compound, symmetry, case, functional, remark, result
amorphous InGaZnO4 (cooled at 270 K/ps), -, "O atom (bonded to 1 In and 2 Ga; 3.17 Å from the defect) at an O vacancy holding one H (charge -1; as H on metal; the missing O was bonded to 2 In and 2 Ga; nearest metals Ga at 1.8 Å, Ga at 2.3 Å, In at 2.5 Å, Zn at 3.4 Å and In at 3.5 Å)", LAK on r2SCAN geometries, "such values missed their lab check; a learned potential made the glass; the structure isn't a minimum in HSE06; it may ionize in a larger cell; metals trap two of the electrons, and in HSE06 such forms are almost never as stable as charge +1; includes a lasting rearrangement of the glass", C_Q(¹⁷O) 5.81 MHz
AlN, -, "carbon at the aluminum position, charge +1, no free-carrier scattering, 1e20 defects/cm³", PBEsol (partly with r2SCAN force constants) + T-matrix and Boltzmann transport, the same calculation in r2SCAN missed its lab check on dopants that give free carriers; the defect's scattering is probably a little low, mean defect scattering rate of 2 THz phonons 0.10 ns⁻¹; mean defect scattering rate of 3 THz phonons 0.69 ns⁻¹; mean defect scattering rate of 4 THz phonons 2.8 ns⁻¹; mean defect scattering rate of 6 THz phonons 22 ns⁻¹; mean defect scattering rate of 8 THz phonons 78 ns⁻¹; mean defect scattering rate of 12 THz phonons 130 ns⁻¹
"thermal Rh ALD (precursor: Rh(C₂H₄)₂(acac), reactant: N₂H₄, substrate: Rh(211))", -, "doses: 10 Pa for 2 s then 100 Pa for 10 s, with 5 s purges, acac: acetylacetonate", a mean-field microkinetic model on optB88-vdW//rev-vdW-DF2 (worse than guessing on published processes), "this model missed its lab check; every site acts as a step edge in the model; the model has no sink for the precursor's carbon, so any that stays limits growth; self-limited growth, with solid C favoured", net per-cycle Rh growth at 200 °C 1.6 atoms/nm²; net per-cycle Rh growth at 300 °C 2.6 atoms/nm²
ordinary Al–O bond in the vicinity of the interface of amorphous Al₂O₃ on amorphous InGaZn₄O₇, -, "0.9 Å into the amorphous Al2O3 from interface 1, total charge 0, reaction: Al-O + H2 → Al-H + H-O", r2SCAN+rVV10, one path at one site in one model; not checked against measurements, "saddle-point energy relative to the neutral site and H₂ at infinite separation 1.83 eV; FS energy referenced to the separated reactants, neutral site and gas-phase H₂ 1.45 eV"
wurtzite ZnO, P63mc, "As on O's site, charge -1, no free-carrier scattering, 1e20 defects/cm³", r2SCAN + T-matrix and Boltzmann transport, this method missed its lab check on dopants that give free carriers; the defect's scattering is probably a little low; the longest shear waves are probably too slow, mean defect scattering rate of 0.5 THz phonons 0.074 ns⁻¹; mean defect scattering rate of 1 THz phonons 1.7 ns⁻¹
"Si(100)-(2×1), with one NH2 and one H on each dimer, and every NH2 on the same side of the row", -, "reaction N-H* + SiMe3(NMe2) → N-SiMe3* + HNMe2 (first ligand exchange), 1.18 nm² cell", ωB97M-V//r2SCAN+rVV10 with a CCSD(T) cluster correction, r2SCAN+rVV10 missed its lab check on barriers, "surface reaction barrier from the adsorbed reactant, E_act 1.27 eV; apparent activation energy (TS relative to the separated reactants) 0.73 eV; reverse barrier from the adsorbed products 1.57 eV; overall kinetic barrier for reaction and desorption (largest cumulative climb between any state and a later one) 1.27 eV"
gas-phase formation of SiH(CH₂CH₃)(CH₃)₂ and Zn(C₂H₅)(CH₃) from SiH(CH₃)₃ and Zn(C₂H₅)₂ via ligand exchange, -, -, ωB97X-D3(BJ), -, change in entropy from reactants to products at 298 K and 1 bar 17.3 J/(mol K); ΔZPE of reaction -0.6 kJ/mol
amorphous oxide with a metal composition of In:Ga:Zn = 3:1:2, -, "In atom (bonded to 5 O; 3.85 Å from the defect) at an O vacancy (charge +2; the missing O was bonded to 3 In and 1 Zn; nearest metals In at 2.4 Å, In at 2.5 Å, In at 2.6 Å, Zn at 2.8 Å and In at 3.5 Å)", r2SCAN meta-GGA, "such values missed their lab check, which had only other elements; a learned potential made the glass", ¹¹⁵In NQCC (C_Q) 350 MHz; quadrupole asymmetry parameter η 0.84
amorphous SiO₂ surface bearing 4.1 OH per square nanometre, -, "etch step (*O)3Si(OH) + HBr(g) → (*O)3SiBr + H2O(g) (HBr replacing OH), at a site where one Si atom starts bonded to O at 1.59, O at 1.61, O at 1.64, O at 1.65 Å, 1.45 nm² cell", rev-vdW-DF2//r2SCAN+rVV10, "not checked against measurements; one patch of a glass that a learned potential made; one site of one small amorphous model; the surface is metastable, as it has a lower form", "E_ads before reaction (negative = bound) -0.44 eV; reaction energy from the separated reactants to the separated products 0.62 eV; ΔE_rxn (separated reactants → adsorbed products, before desorption) 0.41 eV; product desorption energy 0.20 eV"
Σ29 (520)[001] symmetric tilt grain boundary in fcc Cu, -, -, r2SCAN meta-GGA, this method missed its lab check, grain boundary energy 1.059 J/m^2; Vxs/A 0.29 Å
Ga₂O₃ in the amorphous state, -, "O atom (bonded to 3 Ga at 1.88 to 1.90 Å), defect-free, quenched sample 4", r2SCAN with semicore states, such values missed their lab check; a learned potential made the glass, C_Q(¹⁷O) 5.85 MHz
acetylacetone (enol) adsorbed on β-Si3N4(0001) with 6.0 NH2 and 6.0 NH per nm², -, "coverage 0.67 per nm², intact", r2SCAN+rVV10, "at best metastable, as a reacted form is lower in r2SCAN+rVV10", shortest non-bonded adsorbate C to surface H distance 2.56 Å